Formula; System; Functional; Remark; Result
ZnMe2 adsorbed on Si(111), with one H on each top Si atom; coverage 0.87 per nm², intact; r²SCAN+rVV10; -; "E_def(surface) 0.00 eV; deformation energy of the adsorbate 0.00 eV; adsorbate-surface interaction energy relative to the deformed fragments -0.25 eV; nonlocal dispersion component of E_ads -0.18 eV"
N,N'-diisopropyl-N'',N''-dimethylguanidine adsorbed on α-cristobalite SiO2(101) with 4.9 single silanols per nm²; coverage 0.61 per nm², intact; r²SCAN+rVV10; at best metastable, as a reacted form is lower in r2SCAN+rVV10; "E_def(surface) 0.49 eV; deformation energy of the adsorbate 0.09 eV; adsorbate-surface interaction energy relative to the deformed fragments -1.83 eV; nonlocal dispersion component of E_ads -0.53 eV"
(2,4-dimethylpentadienyl)(ethylcyclopentadienyl)ruthenium adsorbed on hydroxylated monoclinic HfO2(-111), with 2.3 terminal OH and 2.3 bridging OH per nm²; coverage 0.76 per nm², intact; r²SCAN+rVV10; -; "E_def(surface) 0.14 eV; deformation energy of the adsorbate 0.16 eV; adsorbate-surface interaction energy relative to the deformed fragments -1.49 eV; nonlocal dispersion component of E_ads -0.77 eV"
C2H6 adsorbed on TiN(111) terminated by a complete O layer on the sites of the next N layer; coverage 1.08 per nm², intact; r²SCAN+rVV10; an idealized termination; "E_def(surface) 0.00 eV; deformation energy of the adsorbate 0.00 eV; adsorbate-surface interaction energy relative to the deformed fragments -0.21 eV; nonlocal dispersion component of E_ads -0.17 eV"
(3-aminopropyl)triethoxysilane adsorbed on β-Si3N4(0001) with 6.0 NH2 and 6.0 NH per nm²; coverage 0.67 per nm², intact; r²SCAN+rVV10; -; "E_def(surface) 0.21 eV; deformation energy of the adsorbate 0.06 eV; adsorbate-surface interaction energy relative to the deformed fragments -1.26 eV; nonlocal dispersion component of E_ads -0.59 eV"
CF2 adsorption complex on clean Cu(100); coverage 0.99 per nm², intact; r²SCAN+rVV10; -; "E_def(surface) 0.08 eV; deformation energy of the adsorbate 0.07 eV; adsorbate-surface interaction energy relative to the deformed fragments -2.06 eV; nonlocal dispersion component of E_ads -0.20 eV; zero-point vibrational energy difference upon adsorption 0.05 eV; highest normal-mode wavenumber of the adsorbate in the harmonic approximation 1052 cm^-1"
HF on GaN(0001) with 75% of top Ga sites capped by OH and 25% by H2O; coverage 0.95 per nm², intact; r²SCAN+rVV10; "the slab has an unscreened polarization field; the surface is metastable, as it has a lower form"; "E_def(surface) 0.38 eV; deformation energy of the adsorbate 0.54 eV; adsorbate-surface interaction energy relative to the deformed fragments -1.88 eV; nonlocal dispersion component of E_ads -0.09 eV; zero-point vibrational energy difference upon adsorption 0.04 eV; highest normal-mode wavenumber of the adsorbate in the harmonic approximation 1561 cm^-1"
ClF3 adsorbed on a free monolayer of MoS2; coverage 0.72 per nm², intact; r²SCAN+rVV10; -; "E_def(surface) 0.01 eV; deformation energy of the adsorbate 0.03 eV; adsorbate-surface interaction energy relative to the deformed fragments -0.42 eV; nonlocal dispersion component of E_ads -0.19 eV; zero-point vibrational energy difference upon adsorption 0.01 eV; highest normal-mode wavenumber of the adsorbate in the harmonic approximation 644 cm^-1"
Al(NMe2)3 adsorbed on bare α-Al2O3(0001); coverage 0.73 per nm², intact; r²SCAN+rVV10; partly dissociated, with a bond stretched by over 18%; "E_def(surface) 2.17 eV; deformation energy of the adsorbate 4.80 eV; adsorbate-surface interaction energy relative to the deformed fragments -13.52 eV; nonlocal dispersion component of E_ads -0.84 eV"
clean c-TaN(100) substrate, distorted, after MoF6 adsorption; coverage 0.65 per nm², intact; r²SCAN+rVV10; "the thin slab distorts; the surface is metastable, as it has a lower form; at best metastable, as a reacted form is lower in r2SCAN+rVV10"; "E_def(surface) 1.15 eV; deformation energy of the adsorbate 5.75 eV; adsorbate-surface interaction energy relative to the deformed fragments -12.75 eV; nonlocal dispersion component of E_ads -0.60 eV"
O2 on unpassivated In0.5Ga0.5As(110); coverage 0.69 per nm², intact; r²SCAN+rVV10; "the alloy is an ordered stand-in; a bond of the surface opens"; "E_def(surface) 1.71 eV; deformation energy of the adsorbate 1.82 eV; adsorbate-surface interaction energy relative to the deformed fragments -4.60 eV; nonlocal dispersion component of E_ads -0.10 eV; zero-point vibrational energy difference upon adsorption 0.05 eV; highest normal-mode wavenumber of the adsorbate in the harmonic approximation 747 cm^-1"
CF2 adsorbed on monolayer WSe2 (freestanding); coverage 0.66 per nm², intact; r²SCAN+rVV10; -; "E_def(surface) 0.00 eV; deformation energy of the adsorbate 0.00 eV; adsorbate-surface interaction energy relative to the deformed fragments -0.19 eV; nonlocal dispersion component of E_ads -0.12 eV; zero-point vibrational energy difference upon adsorption 0.02 eV; highest normal-mode wavenumber of the adsorbate in the harmonic approximation 1185 cm^-1"
HCl adsorbed on a free sheet of graphene; coverage 0.77 per nm², intact; r²SCAN+rVV10; -; "E_def(surface) 0.00 eV; deformation energy of the adsorbate 0.00 eV; adsorbate-surface interaction energy relative to the deformed fragments -0.16 eV; nonlocal dispersion component of E_ads -0.08 eV; zero-point vibrational energy difference upon adsorption 0.02 eV; highest normal-mode wavenumber of the adsorbate in the harmonic approximation 2879 cm^-1"
CHF3 adsorbed on hydroxylated bixbyite Y2O3(111), with 3.1 bridging OH per nm²; coverage 0.52 per nm², intact; r²SCAN+rVV10; -; "E_def(surface) 0.04 eV; deformation energy of the adsorbate 0.02 eV; adsorbate-surface interaction energy relative to the deformed fragments -0.65 eV; nonlocal dispersion component of E_ads -0.17 eV; zero-point vibrational energy difference upon adsorption 0.02 eV; highest normal-mode wavenumber of the adsorbate in the harmonic approximation 3117 cm^-1"
Ge(100)-(2×1) with one Cl on each dimer atom and adsorbed N2O; coverage 0.78 per nm², intact; r²SCAN+rVV10; -; "E_def(surface) 0.09 eV; deformation energy of the adsorbate 0.00 eV; adsorbate-surface interaction energy relative to the deformed fragments -0.38 eV; nonlocal dispersion component of E_ads -0.21 eV; zero-point vibrational energy difference upon adsorption 0.03 eV; highest normal-mode wavenumber of the adsorbate in the harmonic approximation 2357 cm^-1"
CF4 on unpassivated MgO(100); coverage 0.71 per nm², intact; r²SCAN+rVV10; -; "E_def(surface) 0.00 eV; deformation energy of the adsorbate 0.00 eV; adsorbate-surface interaction energy relative to the deformed fragments -0.28 eV; nonlocal dispersion component of E_ads -0.16 eV; zero-point vibrational energy difference upon adsorption 0.01 eV; highest normal-mode wavenumber of the adsorbate in the harmonic approximation 1247 cm^-1"